ScNi2Al2 (space group #129), Lu replacing Sc (LuSc), 1 of 8 replaced; DFT-HSE06 (remark: doubtful: it includes the strain energy of another functional's geometry); substitutional energy: -0.1 eV
TiSn3S6Se2 (space group #166), Cl replacing Se (ClSe), 1 of 4 replaced; vdW-DF2 (remark: doubtful: it includes the strain energy of another functional's geometry); substitutional energy: -1.5 eV
Sc3VRu4 (space group #166), Ti replacing vanadium (Ti_V), 1 of 4 replaced; DFT-PBEsol; substitutional energy: -0.7 eV
Cu2AlTeSe2 (space group Cm), Cl substituting for Te, 1 in 6; MACE-MPA-0 (machine-learned potential); substitutional energy: -1.2 eV